compound & case & functional & remark & result \\
\hline
a-InGaZnO (In:Ga:Zn = 1:1:4) & O atom (neighbours Zn at 1.93 Å (which has 4 O), Zn at 1.94 Å (4 O), Zn at 1.94 Å (4 O), In at 2.16 Å (6 O)), defect-free quenched configuration #2, spectral broadening 1 eV, measured ZnO peak used as the energy calibration standard & r²SCAN with half a core hole & such values missed their lab check; a learned potential made the glass & onset of the O K-edge absorption (where the cross-section reaches 0.25 Mb) 532.08 eV; centroid of the O K-edge absorption (over 528 to 548 eV) 539.27 eV; peak energy of the O K-edge absorption (1st of 4 peaks) 534.6 eV; peak energy of the O K-edge absorption (2nd of 4 peaks) 536.3 eV; peak energy of the O K-edge absorption (3rd of 4 peaks) 537.8 eV; peak energy of the O K-edge absorption (4th of 4 peaks) 541.3 eV \\
amorphous InGaZnO4 of low density (5.24 g/cm³) & Zn atom (bonded to 3 O at 1.86 to 2.01 Å), defect-free, quenched sample 1 & r2SCAN & such values missed their lab check; a learned potential made the glass & quadrupole coupling C_Q of ⁶⁷Zn 46.6 MHz; field-gradient asymmetry η 0.79 \\
α-cristobalite SiO2(101) with 4.9 single silanols per nm² & etch step (*O)Si(OH)3 + HF(g) → *OH + SiF(OH)3(g) (HF breaking the last Si-O back bond; once the site has reacted with 2 H2O), 1.63 nm² cell & r²SCAN+rVV10 & charges from the smooth valence density & Bader charge of the reacting O atom at the transition state -1.57 e; Bader charge of the reacting Si atom at the transition state 3.22 e; Bader charge of the reacting F atom at the transition state -0.79 e; Bader charge of the reacting H atom at the transition state 0.70 e \\
P21/c Hf$_{0.5}$Zr$_{0.5}$O$_{2}$ co-doped with 3.12% Gd and 3.12% Sc on the cation sublattice, charge-compensated by vacancies on 1.56% of O sites & zero stress, one Hf$_{15}$Zr$_{15}$GdScO$_{63}$ special quasirandom structure (SQS) & r2SCAN & not checked against measurements & mean optical permittivity 4.65 \\
CHCHCHC/Ir(211) & - & rev-vdW-DF2 & this method missed its lab check & formation energy (against CH4(g) and H2(g)) 3.04 eV \\
gas-phase ion-pair formation e⁻ + Sn(SiMe3)Cl3 → SnCl3⁻ + SiMe3⁺ + e⁻ & - & r²SCAN-D4//ωB97X-D3(BJ) & not checked against measurements & thermochemical threshold energy at 0 K 5.21 eV \\
BBB adsorbed on Al/Ni-terminated NiAl(110) & - & rev-vdW-DF2 & - & net Bader charge on the adsorbate -1.60 e; work function change on adsorption (one adsorbate per 0.94 nm²) 0.36 eV; highest harmonic wavenumber of the adsorbate 1214 cm-1 \\
filled β-Mn-type Mo$_{3}$Ni$_{2}$N & geometry optimized at the r²SCAN level & PBEsol & - & product ρλ of resistivity and mean free path (constant mean free path) 38.3 ×10⁻¹⁶ Ω m² \\
In$_{2}$O$_{3}$ in the amorphous state & O atom (bonded to 3 In; 2.49 Å from the defect) at interstitial H (charge -1; as H on metal; nearest metals In at 2.0 Å, In at 2.0 Å, In at 2.6 Å, In at 2.8 Å and In at 3.4 Å) & LAK on r²SCAN geometries & such values missed their lab check; a learned potential made the glass; usually not the lowest form at this charge & quadrupole coupling C_Q of ¹⁷O 6.03 MHz \\
1,3-dimethylimidazol-2-ylidene adsorbed on hydroxylated monoclinic ZrO2(-111), with 4.5 bridging OH per nm² & coverage 0.75 per nm², intact & r²SCAN+rVV10 & not checked against measurements; a bond of the surface opens & adsorption energy (negative if bound) -1.56 eV \\
amorphous In-Zn mixed oxide with a molar In-to-Zn ratio of 1:1 & O atom (bonded to 2 In and 1 Zn at 1.93 to 2.10 Å), quenched structure 4, no defects & r²SCAN with semicore states & such values missed their lab check; a learned potential made the glass & quadrupole coupling C_Q of ¹⁷O 4.87 MHz \\
amorphous HfO2 with 6.7 OH per nm² & reaction O-H* + Hf(OtBu)4 → O-Hf(OtBu)3* + tBuOH (Hf(OtBu)4 = tetrakis(tert-butoxo)hafnium) at a full inhibitor layer of aniline (bound by aniline + OH* → C6H6N* + H2O; 4.2 per nm²), less one molecule per cell,, 1.19 nm² cell, gas at 10 Pa & transition-state theory on r²SCAN+rVV10 & not checked against measurements; a surface atom is drawn up, over an unknown barrier; an unconfirmed saddle; one patch of a glass that a learned potential made; with estimated vibrations & log10 of the reverse rate constant in s⁻¹ (250 °C) 12.6; log10 of the reaction probability per collision (250 °C) -14.3 \\
Hf(NMe2)4 adsorbed on bare β-Si3N4(0001) & molecular adsorption, coverage 0.67 nm⁻² & CCSD(T)-corrected RPA+rSE//r²SCAN+rVV10 & not checked against measurements; partly dissociated, with a bond stretched by over 18%; the surface is metastable, as it has a lower form & adsorption energy (negative if bound) -8.90 eV \\
wurtzite GaN co-doped with Zn (8.33% of cation sites) and Ti (8.33% of cation sites) & σ = 0, monodomain, single SQS configuration, Ga$_{40}$Zn$_{4}$Ti$_{4}$N$_{48}$ & LDA & the same calculation in r2SCAN+rVV10 missed its lab check & piezoelectric constant d33 3.7 pm/V; piezoelectric constant d31 -1.8 pm/V; piezoelectric constant d15 -3.1 pm/V; piezoelectric constant d33,f of a clamped film (along c) 2.62 pm/V \\
the gas-phase dissociative ionization e⁻ + TeH(SMe) → TeH + SMe⁺ + 2 e⁻ & - & PBE0-D3(BJ)//ωB97X-D3(BJ) & not checked against measurements & thermochemical threshold energy at 0 K 11.20 eV \\
(0001)-oriented wurtzite Ga$_{0.67}$Sc$_{0.33}$N between short-circuited titanium-terminated TiN(111) electrodes & single-domain film 8 cation planes thick, less abundant cation ordered in zigzag chains, TiN in the rock-salt structure strained to match the film & RPBE on r²SCAN+rVV10 geometries & not checked against measurements; an interface reacted & out-of-plane electric field in the film (negative if it opposes the polarization) -3.9 MV/cm \\